Computed values

Within a mean-field microkinetic model on RPBE//rev-vdW-DF2 (worse than guessing on published processes), thermal ALD of TiSi2 on Si/Ti-terminated C54-TiSi2(131) (axes a < b < c) from Ti(CH3)2Cp2, then SiH3N(CH3)2 (doses: 10 Pa for 2 s then 100 Pa for 10 s, with 5 s purges) (remark: this model missed its lab check; the model has no sink for the precursor's carbon, so any that stays limits growth; saturation is unsure, as dense layers rebuild the surface; no growth of TiSi2, with solid SiC favoured; that may be false, as this functional puts deposition too far uphill) is found to have a net growth per cycle (GPC) of Si at 100 °C of 0.00 atoms/nm², a net growth per cycle (GPC) of Ti at 100 °C of 0.00 atoms/nm², a net growth per cycle (GPC) of Si at 400 °C of 0.00 atoms/nm² and a net growth per cycle (GPC) of Ti at 400 °C of 0.00 atoms/nm².
thermal ALD of RuSi on Ru/Si-terminated CsCl-type RuSi(110) from Ru(acac)2(CO)2, then SiH4, then H2 (doses: 10 Pa for 2 s then 100 Pa for 10 s then 100 Pa for 10 s, with 5 s purges, acac: acetylacetonate) was studied in a mean-field microkinetic model on r2SCAN+rVV10//rev-vdW-DF2 (worse than guessing on published processes) (remark: this model missed its lab check; the model has no sink for the precursor's carbon, so any that stays limits growth; saturation is unsure, as dense layers rebuild the surface; no growth of RuSi, with solid SiO2 favoured; that may be false, as this functional puts deposition too far uphill), where its net growth per cycle (GPC) of Si at 200 °C equals 0.00 atoms/nm².
Within a mean-field microkinetic model on r2SCAN+rVV10//rev-vdW-DF2 (worse than guessing on published processes), thermal atomic layer deposition of ZrSi₂ on Si-terminated ZrSi₂(021) (cell setting c < a < b) using Zr(N(CH₃)₂)4 followed by Si₂H₆ (doses: 10 Pa for 2 s then 100 Pa for 10 s, with 5 s purges) (remark: this model missed its lab check; growth from the precursor alone may be false; the model has no sink for the precursor's carbon, so any that stays limits growth; unlimited, CVD-like growth from an endless supply of gas, with solid C favoured; not yet steady) is found to have a net growth per cycle (GPC) of Si at 300 °C of 2.6 atoms/nm² and a net growth per cycle (GPC) of Zr at 300 °C of 1.3 atoms/nm².
Within a mean-field microkinetic model on optB88-vdW//rev-vdW-DF2 (worse than guessing on published processes), thermal ALD of Ti5Si3 on Si/Ti-terminated Ti5Si3(0001) from TiCpCl3, then SiH2I2 (doses: 10 Pa for 2 s then 100 Pa for 10 s, with 5 s purges) (remark: this model missed its lab check; the model has no sink for the precursor's carbon, so any that stays limits growth; etching, with solid SiC favoured; that may be false, as this functional puts deposition too far uphill; etching may be this functional's error) is found to have a net growth per cycle (GPC) of Si at 300 °C of -0.70 atoms/nm² and a net growth per cycle (GPC) of Ti at 300 °C of -1.2 atoms/nm².
thermal ALD of TiSi on Si-terminated TiSi(210) (axes b < c < a) from Ti(N(CH3)2)3Cp, then SiCl4, then H2 (doses: 10 Pa for 2 s then 100 Pa for 10 s then 100 Pa for 10 s, with 5 s purges) was studied in a mean-field microkinetic model on optB88-vdW//rev-vdW-DF2 (worse than guessing on published processes) (remark: this model missed its lab check; the model has no sink for the precursor's carbon, so any that stays limits growth; some by-products' volatility is assumed; no growth of TiSi, with solid TiN favoured; that may be false, as this functional puts deposition too far uphill), where its net growth per cycle (GPC) of Si at 100 °C equals 0.00 atoms/nm², its net growth per cycle (GPC) of Ti at 100 °C equals 0.00 atoms/nm², its net growth per cycle (GPC) of Si at 300 °C equals 0.0087 atoms/nm², its net growth per cycle (GPC) of Ti at 300 °C equals 0.0083 atoms/nm², its net growth per cycle (GPC) of Si at 400 °C equals -0.022 atoms/nm² and its net growth per cycle (GPC) of Ti at 400 °C equals -0.022 atoms/nm².
Within a mean-field microkinetic model on optB88-vdW//rev-vdW-DF2 (worse than guessing on published processes), WSi₂ thermal ALD with alternating W(CO)₆ and SiH₃CH₃ pulses, W(CO)₆ first, on Si-terminated tetragonal WSi₂(112) (doses: 10 Pa for 2 s then 100 Pa for 10 s, with 5 s purges) (remark: this model missed its lab check; growth from the precursor alone may be false; the model has no sink for the precursor's carbon, so any that stays limits growth; saturation is unsure, as dense layers rebuild the surface; no growth of WSi2, with solid SiC favoured; that may be false, as this functional puts deposition too far uphill) is found to have a net growth per cycle (GPC) of Si at 100 °C of 0.00 atoms/nm² and a net growth per cycle (GPC) of W at 100 °C of 0.00 atoms/nm².